Q: What does HSE06 hybrid DFT give for BaSrIn$_{4}$S$_{4}$Se$_{4}$ [C222, orthorhombic] (at 4 GPa)?
A: The lattice constant a is 6.566 Å, the lattice constant b is 10.54 Å, the cell parameter along the c axis is 10.63 Å, the theoretical density is 5.091 g/cm3, the ⟨d$_{NN}$⟩ is 2.563 Å and the average In-site bond length (4 nearest neighbors) is 2.527 Å.

Q: What does r2SCAN meta-GGA give for rhombohedral ordered HgS0.2Se0.2Te0.6 [R3m] (under uniaxial strain of +1% in the [0001] direction)?
A: The lattice constant a is 4.493 Å, the cell parameter along the c axis is 55.74 Å, the theoretical density is 7.651 g/cm3, the ⟨d$_{NN}$⟩ is 2.714 Å, the minimum first-shell coordination distance d$_{min}$ of S is 2.558 Å and the d$_{max}$ from S to its first coordination shell is 2.688 Å.